near-interface O interstitial in the o-Hf₀.₅Zr₀.₅O₂(100)/a-SiO₂ stack, 0.4 Å into the orthorhombic Hf0.5Zr0.5O2 from interface 1, bonded to 1 Hf + 2 O at charge +2, bonded to 1 Hf + 1 Si + 1 Zr at charge -2 by HSE06 (remark: one site in one model; a metastable level; the defect moves or rebonds away from this site; this method missed its lab check) → ε(+2/0) − E_VBM (orthorhombic Hf₀.₅Zr₀.₅O₂) 1.37 eV, ε(0/-1) − E_VBM (orthorhombic Hf₀.₅Zr₀.₅O₂) 2.57 eV, trap depth ε(0/-1) below the o-Hf₀.₅Zr₀.₅O₂ CBM 3.00 eV, defect level (0/-1) above EV of a-SiO₂ 3.14 eV, trap depth below the conduction band of amorphous SiO₂, 0/-1 transition 4.34 eV, ε(-1/-2) − E_VBM (orthorhombic Hf₀.₅Zr₀.₅O₂) 1.55 eV
O vacancy plus F close to the interface between orthorhombic-phase Hf₀.₅Zr₀.₅O₂(100) and amorphous Al₂O₃, z = 0.0 Å into amorphous Al₂O₃, with z = 0 at interface 1 by HISS (remark: one site in one model; the glass itself may hold the carrier; the same calculation in HSE06 missed its lab check) → ε(+1/-1) − E_VBM (orthorhombic Hf₀.₅Zr₀.₅O₂) 6.01 eV